DFT results

Calculations on a-Ge41Sb23Se36 with r2SCAN with HSE06's shift (remark: a learned potential made the glass) yield a refractive index at 1550 nm of 4.453. Calculations on Fe55Co24B16Ta5 metallic glass with r2SCAN meta-GGA (remark: a learned potential made the glass) yield a specific mass of 8.46 g/cm^3.